{"formula": "bare Au(111) substrate", "case": "ordered monolayer of the carboxylic acid C12H24O3 (R-COOH → RCOO* + ½ H2, R = 11-hydroxyundecyl), packing density 4.58 molecules/nm², 1 per supercell", "xc": "rev-vdW-DF2", "remark": "this kind of calculation missed its lab check; such tilts were far too large; without the herringbone reconstruction", "tilt of the tails from the surface normal [degrees]": 38}
{"formula": "bare WC(0001), ending in W", "case": "ordered monolayer of the thiol C12H26S (R-SH → RS* + ½ H2, R = dodecyl), packing density 4.55 molecules/nm², 1 per supercell", "xc": "rev-vdW-DF2", "remark": "this kind of calculation missed its lab check; such tilts were far too large", "tilt of the tails from the surface normal [degrees]": 39}
{"formula": "bare (100) surface of MgO", "case": "ordered monolayer of the thiol C18H38S (R-SH → RS* + H*, R = octadecyl, H* on a surface anion), packing density 3.79 molecules/nm², 1 per supercell", "xc": "rev-vdW-DF2", "remark": "this kind of calculation missed its lab check; such tilts were far too large; protons moved, so the layer isn't quite the equation's product", "tilt of the tails from the surface normal [degrees]": 49}
{"formula": "bare Ru(0001)", "case": "ordered monolayer of the carboxylic acid C19H38O2 (R-COOH → RCOO* + ½ H2, R = octadecyl), 3.97 molecules per nm², 1 per cell", "xc": "rev-vdW-DF2", "remark": "this kind of calculation missed its lab check; such tilts were far too large", "tilt of the tails from the surface normal [degrees]": 47}